First-principles data

The (001) facet of cubic Hg (space group Im3̄m) (9.4 Å thick film) was studied in MACE-MPA-0 (machine-learned potential), where its surface energy equals 0.10 J m⁻².
A freestanding sheet of InS (indium sulfide) was studied in DFT-PBE, where its conduction band minimum below the vacuum level equals 4.58 eV.
A neutral Hf vacancy (VHf) in orthorhombic HfTiO₄ (hafnium titanium oxide) (space group Pmn2₁) (supercell size: 24 atoms) was studied in DFT-HSE06 (remark: doubtful), where its calculated width of the largest electronic gap close to EF equals 2.399 eV. When HfTiO4 (orthorhombic, Pbcn) is measured, the optical gap is 3.42 eV (nanostructure, nanocrystalline sputtered film, allowed indirect transition, optical transmission).
Neutral antisite Ta on the In sublattice (TaIn) in wolframite InTaO₄ (24 atoms per supercell, pure elements as reference) was studied in DFT-r2SCAN (remark: doubtful: it includes the strain energy of another functional's geometry), where its defect formation energy equals -0.13 eV.